DFT results

compound  space group  theory  remark  magnetic moment [μB per atom]
tetragonal Co32Fe13Li3P2Sn14  P-4m2, no. 115  r²SCAN  -  1.20
rhombohedral BaCd2Li6O6  R-3, no. 148  GGA-PBEsol  -  0.00
hexagonal GaInPt2  P-6m2, no. 187  r²SCAN  -  0.00
hexagonal GaO3Sc  P63cm, no. 185  r²SCAN  -  0.00
trigonal C3Pt2V4  P-3m1, no. 164  r²SCAN  -  0.00
orthorhombic Hf2N8TeTi6  Cmmm, no. 65  r²SCAN  -  0.00
tetragonal Ni3Sn8  P4/mmm, no. 123  r²SCAN  -  0.00
orthorhombic Bi3CsHf12In3  Amm2, no. 38  r2SCAN+rVV10  -  0.00
monoclinic Ca2HfO6Ti  P21/c, no. 14  PBE0  -  0.00
hexagonal CsFO3W  P-6, no. 174  r²SCAN  -  0.00
orthorhombic Ca2Cr2FeO8Ti  Pmn21, no. 31  r²SCAN  the magnetic order is undecided  0.14
orthorhombic AuPt5  Pmmn, no. 59  r²SCAN  the magnetic order is undecided  0.16
monoclinic Ag12AlCd5MoSe12Sn5Te12  C2, no. 5  r2SCAN+rVV10  the magnetic order is undecided  0.02
trigonal Au9C12Nb5V13  P3m1, no. 156  r²SCAN  -  0.00
tetragonal HfMoRe4Ta2  I4/mmm, no. 139  r²SCAN  -  0.00
orthorhombic Ga5Os2Si  Cmm2, no. 35  r²SCAN  -  0.00
orthorhombic OSiSr3  Pnma, no. 62  r²SCAN  -  0.00
Nb4In2C3  P-3m1  r2SCAN+rVV10  -  0.00
tetragonal AsLi2Mn2RbSi  P4/nmm, no. 129  r²SCAN  -  0.00
Nb4GaC3  P63/mmc  r²SCAN  -  0.00
orthorhombic GaO36Ti17  Cmmm, no. 65  r²SCAN  -  0.00
ScTiNb2C3N  P4/nmm  r²SCAN  -  0.00
ScNiB3  Cmcm  r²SCAN  -  0.00
cubic Se2Zr  Fd-3m, no. 227  HSE  -  0.00
rhombohedral MoNiO4  R-3, no. 148  r2SCAN+U+rVV10  -  0.00
trigonal Li2Mg2Se2SiSr2Te  P-3m1, no. 164  r²SCAN  -  0.00
monoclinic HfI8Zr  C2, no. 5  r²SCAN  -  0.00
tetragonal O5V2  P4, no. 75  r²SCAN  -  0.00
monoclinic Cu2Rb2S4Th  C2/m, no. 12  HSE  -  0.00
rhombohedral Al4F24InK2Na3Rb6  R3m, no. 160  r²SCAN  -  0.00
tetragonal As5Au2Cs2Gd5  I4/mmm, no. 139  r²SCAN  the magnetic order is undecided  0.00
Chevrel-phase CeMo6Se8  -  r²SCAN  the magnetic order is undecided  0.03